Simulation summary

## (111) surface of silicon with every outermost atom terminated by a single fluorine atom, etch step (*Si)SiF3 + H2O(g) → *SiH + SiF3(OH)(g) (H2O breaking the last Si-Si back bond; once the site has reacted with 2 F2), 1.15 nm² slab model
r²SCAN+rVV10 results
remark: an adsorbed atom starts beneath the surface; may include the relief of strain in an etched pit; other bonds change too
length of the new Si-H bond in the product: 1.47 Å